YPmCl3 (C2/m) by r2SCAN+rVV10 (remark: 4f levels left out) -> E_above_hull 2 meV atom⁻¹, calculated density 4.24 g/cm3
NiZrHf (Fddd) by r²SCAN -> calculated bandgap energy 0.00 eV
Sc10Ge3Bi3 (P-62m) by r²SCAN -> Sc-3d N(EF) per eV per Sc atom 1.09, Ge-4s N(EF) per eV per Ge atom 0.003, Ge-4p N(EF) per eV per Ge atom 0.066, Bi-6s N(EF) per eV per Bi atom 0.004, Bi-6p N(EF) per eV per Bi atom 0.055
Zn3CuNi5 (P-62m) by r²SCAN -> elastic modulus c11 282 GPa, elastic modulus c12 150 GPa, elastic modulus c13 106 GPa, elastic modulus c33 288 GPa, elastic modulus c44 36.2 GPa
Al2Ca5Ge2N8 (Pbcn) by r²SCAN -> a-axis electron effective mass 0.38 m₀, electron m* (∥ c) 0.38 m₀, electron effective mass me* along the b direction 0.39 m₀
Sn3Pt4ScBa2 (P-4m2) by r²SCAN -> heat of formation -0.92 eV atom⁻¹
Ca2MnB2O6 (P-1) by r2SCAN+U -> E_above_hull 24 meV atom⁻¹, calculated density 3.53 g/cm3
IrPtZnGa (Pmmm) by r²SCAN -> real permittivity ε′ at 633 nm -1.4, imaginary part of the dielectric function at 633 nm 17
MgFeVP4O14 (P1) by r2SCAN+U -> Fe 3d PDOS per atom integrated over occupied states 5.6, centre of gravity of the occupied Fe 3d states with respect to the top of the valence band -7.00 eV, V 3d PDOS per atom integrated over occupied states 3.0, centre of gravity of the occupied V 3d states with respect to the top of the valence band -2.15 eV, P 3p PDOS per atom integrated over occupied states 1.1, centre of gravity of the occupied P 3p states with respect to the top of the valence band -6.81 eV
Cu4La4O4SeS3 (P4mm) by r2SCAN shifted to the HSE06 gap -> refractive index extrapolated to infinite wavelength 2.49, optical dielectric constant 6.19, refractive index at a wavelength of 589 nm 2.63, birefringence Δn at long wavelengths 0.107, birefringence (λ = 589 nm) 0.145, Vd 13
Sc6SeO12 (R-3) by r²SCAN -> bulk modulus 184 GPa
TaBaSbO6 (P-31c) by r²SCAN -> ∂Eg/∂p 20.1 meV/GPa, calculated dE_g/d ln V -1.68 eV, calculated derivative of the smallest direct gap with respect to ln V -1.68 eV, bulk modulus under hydrostatic loading 83.6 GPa
CuRb2I3 (C2/c) by r2SCAN+rVV10 -> average Bader volume per Rb atom 29.9 Å^3, average Bader volume per Cu atom 18.3 Å^3, average Bader volume per I atom 52.6 Å^3
RuMg3Y (P2_1/m) by r²SCAN -> average Bader volume per Y atom 17.8 Å^3, average Bader volume per Mg atom 15.3 Å^3, average Bader volume per Ru atom 46.2 Å^3
CuTa4Ge (P4/mcc) by r²SCAN -> EFG Vzz (Ta) 11.8 ×10²¹ V/m², EFG asymmetry (Ta) 0.25, magnitude of the Ta quadrupole coupling constant 908 MHz, maximum tantalum nuclear quadrupole resonance (NQR) frequency 193 MHz, EFG Vzz (Cu) 1.01 ×10²¹ V/m², EFG asymmetry (Cu) 0.00
RhPtCaO6 (P-31c) by r²SCAN -> elastic modulus c11 227 GPa, elastic modulus c12 121 GPa, elastic modulus c13 75.5 GPa, elastic modulus c33 102 GPa, elastic modulus c44 48.8 GPa, elastic modulus c15 8.8 GPa
IrRuAcSi2 (I-4m2) by HSE -> calculated bandgap energy 0.00 eV
Cu2USi2 (I4/mmm) by r²SCAN -> mean ε2 over 800–2500 nm (interband only, no Drude term) 35
Co2Sc3Ge4 (C2/m) by r²SCAN -> EFG Vzz (Co) 4.00 ×10²¹ V/m², EFG asymmetry (Co) 0.89, magnitude of the Co quadrupole coupling constant 40.7 MHz, maximum cobalt nuclear quadrupole resonance (NQR) frequency 7.96 MHz
CrAlAsO6 (P-31c) by HSE -> calculated smallest direct gap 0.82 eV
C15H18ClIN2O2Pt (P-1) by r2SCAN+rVV10 -> E_above_hull 204 meV atom⁻¹, cohesion energy 4.73 eV atom⁻¹, calculated density 2.47 g/cm3, heat of formation with spin-orbit effects included -0.184 eV atom⁻¹
Ag3Ba (Pmmn) by r²SCAN -> ratio of absorption cross-section to particle volume for a small sphere suspended in water at wavelengths of 400 to 700 nm 42 μm²/μm³, ratio of absorption cross-section to particle volume for a small sphere suspended in water at wavelengths of 700 to 1350 nm 5.1 μm²/μm³
Nb2Lu2O7 (Fd-3m) by HSE -> max abs(m) in Nb atomic spheres 0.42 μ_B
AlVPt2 (P4/mmm) by r²SCAN -> net spin moment 0.00 μB per atom